DFT results

| crystal | case | theory | min. Zr-O bond distance [Å] | length of the longest zirconium–oxygen bond [Å] | d(Zr–H) [Å] |
|---|---|---|---|---|---|
| clean monoclinic ZrO2(-111) surface | surface Zr atom (bonded to 6 O and H; 1.1 Å below the adsorbate-free surface's top heavy atom) beside intact adsorbed SiH2(NEt2)2, coverage 0.75 per nm² | r2SCAN+rVV10 | 2.03 | 2.26 | 2.27 |